formula & system & functional & remark & result \\
\hline
w-AlN:Y with Y at 25% of cation sites, filling adjacent (0001) cation layers successively & stress-free, Al36Y12N48 cell & DFT-r2SCAN & not checked against measurements & a 3.250 Å; unit-cell edge c 5.309 Å \\
wurtzite AlN with Ca on 8.33% of the cation sites and Ge on 8.33% of the cation sites & stress-free, one quasi-random Al40Ca4Ge4N48 cell & DFT-r2SCAN & not checked against measurements & a 3.161 Å; unit-cell edge c 5.068 Å \\
Lu-doped wurtzite Ga$_{0.75}$Sc$_{0.25}$N with Lu on 2.08% of cation sites & stress-free, one quasi-random Ga35Sc12LuN48 cell & DFT (LDA) & not checked against measurements & a 3.249 Å; unit-cell edge c 5.155 Å \\
perovskite CaTiO3 with 2 Y for Ti and 1 O vacancy in 8 formula units & lowest arrangement found, stress-free, space group P1, pseudocubic axes a ≤ b ≤ c & DFT-PBEsol & not checked against measurements & lattice constant a 3.855 Å; length of lattice vector b 3.870 Å; cell parameter along the c axis 4.004 Å; V$_{cell}$/Z 59.73 Å3; mean angle subtended at a shared anion by adjacent octahedral cations 147.3 degrees; maximum deviation of the cell angles from 90° 0.5 degrees \\
polar o-Hf$_{0.5}$Zr$_{0.5}$O$_2$ with 12.5% of the cations replaced by La and 3.12% of the O sites left vacant as compensation & (001) film at +2% biaxial strain, one quasi-random Hf14Zr14La4O62 cell & DFT (LDA) & not checked against measurements; the polar phase is strongly distorted & a 5.332 Å; unit-cell dimension along the b axis 5.169 Å; unit-cell edge c 5.043 Å \\
B3-type GaN with cation-site occupancies of 33.3% Mg and 16.7% Nb & stress-free, one quasi-random Ga24Mg16Nb8N48 cell & DFT-r2SCAN & not checked against measurements & a 4.629 Å \\
anatase TiO2 with 2 Dy for Ti and 1 O vacancy in 16 formula units & lowest arrangement found, stress-free, space group Pm, the ideal anatase cell's axes a ≤ b & DFT (LDA) & not checked against measurements; the anatase cell is probably only metastable & lattice constant a 3.765 Å; length of lattice vector b 3.774 Å; cell parameter along the c axis 9.840 Å; V$_{cell}$/Z 34.96 Å3; maximum deviation of the cell angles from 90° 0.1 degrees \\
wurtzite Al0.75Sc0.25N with P on 2.08% of the anion sites & stress-free, one quasi-random Al36Sc12PN47 cell & r²SCAN+rVV10 & not checked against measurements & a 3.240 Å; unit-cell edge c 5.004 Å \\